{"formula": "LaAl2Ca", "sg": "Fm-3m, no. 225", "xc": "PET-OMAD-S (machine-learned potential)", "E_form [eV per atom]": -0.3}
{"formula": "Zn5HgS3Se3", "sg": "P3m1, no. 156", "xc": "BEEF-vdW", "E_form [eV per atom]": -0.6}
{"formula": "FePtNi", "sg": "I4mm", "xc": "r2SCAN", "E_form [eV per atom]": -0.2}
{"formula": "IrPSe", "sg": "Pmn21, no. 31", "xc": "r2SCAN", "E_form [eV per atom]": -0.7}
{"formula": "YAgTe2", "sg": "P212121", "xc": "optB88-vdW", "remark": "doubtful: it includes the strain energy of another functional's geometry", "E_form [eV per atom]": -0.9}
{"formula": "AlGaNSb", "sg": "Cc, no. 9", "xc": "r2SCAN", "E_form [eV per atom]": -0.4}
{"formula": "Al6ZrSc2", "sg": "P6/mmm, no. 191", "xc": "PBEsol+SOC", "remark": "doubtful: it includes the strain energy of another functional's geometry", "E_form [eV per atom]": -0.5}
{"formula": "Al7InN5AsP2", "sg": "Pm, no. 6", "xc": "HSE06", "E_form [eV per atom]": -0.7}
{"formula": "In4PN2Sb", "sg": "Pm, no. 6", "xc": "mBEEF", "remark": "doubtful: it includes the strain energy of another functional's geometry", "E_form [eV per atom]": 0.1}
{"formula": "Zn2HgCd3Te6", "sg": "P3m1, no. 156", "xc": "SevenNet-0+D3(BJ) (machine-learned potential)", "E_form [eV per atom]": -0.3}
{"formula": "Cu6AgGe", "sg": "P-6m2, no. 187", "xc": "r2SCAN+rVV10", "E_form [eV per atom]": 0.0}
{"formula": "ReSeTe", "sg": "Pm, no. 6", "xc": "HSE06+D3(BJ)", "E_form [eV per atom]": -0.1}
{"formula": "HfZr2S4Se2", "sg": "P-3m1", "xc": "PET-OMat-S+D3(BJ) (machine-learned potential)", "E_form [eV per atom]": -1.6}
{"formula": "GaBa2", "sg": "I4/mmm, no. 139", "xc": "LDA", "E_form [eV per atom]": -0.4}
{"formula": "barium indate", "sg": "I-42m, no. 121", "xc": "HSE06", "remark": "doubtful: it includes the strain energy of another functional's geometry", "E_form [eV per atom]": -2.0}
{"formula": "chalcopyrite zinc germanium nitride", "xc": "PBEsol", "E_form [eV per atom]": -0.3}
{"formula": "Gd3MgO", "sg": "R-3m, no. 166", "xc": "PBEsol", "E_form [eV per atom]": -1.2}
{"formula": "Al2Ga2P3Sb", "sg": "Amm2, no. 38", "xc": "PET-MAD-S 1.6 (machine-learned potential)", "E_form [eV per atom]": -0.5}
{"formula": "GeHfO4", "sg": "Cmmm, no. 65", "xc": "SevenNet-0 (machine-learned potential)", "E_form [eV per atom]": -2.6}
{"formula": "CuPt-ordered GaAlAs2", "sg": "R3m", "xc": "WC", "remark": "doubtful: it includes the strain energy of another functional's geometry", "E_form [eV per atom]": -0.4}
{"formula": "TaNi2B4", "sg": "Immm", "xc": "rVV10", "remark": "doubtful: it includes the strain energy of another functional's geometry", "E_form [eV per atom]": -0.4}
{"formula": "ScCo2Sn", "sg": "Fm-3m", "xc": "HSE06", "remark": "doubtful", "E_form [eV per atom]": -0.5}
{"formula": "KClF2", "sg": "P63/mmc", "xc": "HSE06", "E_form [eV per atom]": -1.7}
{"formula": "MoW2TaP4", "sg": "Pmm2, no. 25", "xc": "PBEsol", "E_form [eV per atom]": -0.7}